Computed values

When calcium tin bromide (Ca2SnBr6) (R-3m) is calculated with G0W0@r²SCAN (with r²SCAN's spin-orbit coupling added), the theoretical least direct gap by G0W0 with spin-orbit coupling is 4.10 eV and the theoretical excess of the least direct gap over the band gap by G0W0 with spin-orbit coupling is 0.23 eV. When BaCaTi2O6 (Amm2) is calculated with G0W0@r²SCAN (with r²SCAN's spin-orbit coupling added), the theoretical least direct gap by G0W0 with spin-orbit coupling is 4.80 eV and the theoretical excess of the least direct gap over the band gap by G0W0 with spin-orbit coupling is 0.72 eV. We ran G0W0@r²SCAN (with r²SCAN's spin-orbit coupling added) on Hf2(CN2)N2 (P-3m1) and found that its theoretical least direct gap by G0W0 with spin-orbit coupling is 4.02 eV and its theoretical excess of the least direct gap over the band gap by G0W0 with spin-orbit coupling is 0.29 eV. We ran G0W0@r²SCAN (with r²SCAN's spin-orbit coupling added) on BaMg2Si2O7 (C2/c) and found that its theoretical least direct gap by G0W0 with spin-orbit coupling is 8.07 eV and its theoretical excess of the least direct gap over the band gap by G0W0 with spin-orbit coupling is 0.10 eV. We ran G0W0@r²SCAN (with r²SCAN's spin-orbit coupling added) on silver magnesium aluminum telluride (AgMg2AlTe4) (I-42m) and found that its theoretical least direct gap by G0W0 with spin-orbit coupling is 2.99 eV and its theoretical excess of the least direct gap over the band gap by G0W0 with spin-orbit coupling is 0.00 eV. When InAsSe (Pbam) is calculated with G0W0@r²SCAN (with r²SCAN's spin-orbit coupling added), the theoretical least direct gap by G0W0 with spin-orbit coupling is 1.56 eV and the theoretical excess of the least direct gap over the band gap by G0W0 with spin-orbit coupling is 0.15 eV. We ran G0W0@r²SCAN (with r²SCAN's spin-orbit coupling added) on Ga2Si2O7 (P2_1/c) and found that its theoretical least direct gap by G0W0 with spin-orbit coupling is 7.17 eV and its theoretical excess of the least direct gap over the band gap by G0W0 with spin-orbit coupling is 0.11 eV. We ran G0W0@r²SCAN on corundum (Al2O3) and found that its theoretical least direct gap by G0W0 with spin-orbit coupling is 9.64 eV and its theoretical excess of the least direct gap over the band gap by G0W0 with spin-orbit coupling is 0.00 eV. We ran G0W0@r²SCAN (with r²SCAN's spin-orbit coupling added) on MgCd2S3 (Cmc21) and found that its theoretical least direct gap by G0W0 with spin-orbit coupling is 3.42 eV and its theoretical excess of the least direct gap over the band gap by G0W0 with spin-orbit coupling is 0.00 eV. When In2TeS4 (I4/m) is calculated with G0W0@r²SCAN (with r²SCAN's spin-orbit coupling added), the theoretical least direct gap by G0W0 with spin-orbit coupling is 2.92 eV and the theoretical excess of the least direct gap over the band gap by G0W0 with spin-orbit coupling is 0.21 eV. When intermetallic Ba2CaBi2 (Cmc2_1) is calculated with G0W0@r²SCAN (with r²SCAN's spin-orbit coupling added), the theoretical least direct gap by G0W0 with spin-orbit coupling is 1.40 eV and the theoretical excess of the least direct gap over the band gap by G0W0 with spin-orbit coupling is 0.06 eV. We ran G0W0@r²SCAN on Ca4SiN4 (P2_1/c) and found that its theoretical least direct gap by G0W0 with spin-orbit coupling is 2.76 eV and its theoretical excess of the least direct gap over the band gap by G0W0 with spin-orbit coupling is 0.00 eV. We ran G0W0@r²SCAN on breyite (CaSiO3) and found that its theoretical least direct gap by G0W0 with spin-orbit coupling is 8.04 eV and its theoretical excess of the least direct gap over the band gap by G0W0 with spin-orbit coupling is 0.00 eV. When zinc indium sulfide (Zn3In2S6) (P3m1) is calculated with G0W0@r²SCAN (with r²SCAN's spin-orbit coupling added), the theoretical least direct gap by G0W0 with spin-orbit coupling is 1.02 eV and the theoretical excess of the least direct gap over the band gap by G0W0 with spin-orbit coupling is 0.00 eV. We ran G0W0@r²SCAN (with r²SCAN's spin-orbit coupling added) on rubidium silver niobium selenide (Rb2AgNbSe4) (Fddd) and found that its theoretical least direct gap by G0W0 with spin-orbit coupling is 3.21 eV and its theoretical excess of the least direct gap over the band gap by G0W0 with spin-orbit coupling is 0.07 eV. When Ag2ZnSnTe4 (I-4) is calculated with G0W0@r²SCAN (with r²SCAN's spin-orbit coupling added), the theoretical least direct gap by G0W0 with spin-orbit coupling is 0.67 eV and the theoretical excess of the least direct gap over the band gap by G0W0 with spin-orbit coupling is 0.00 eV.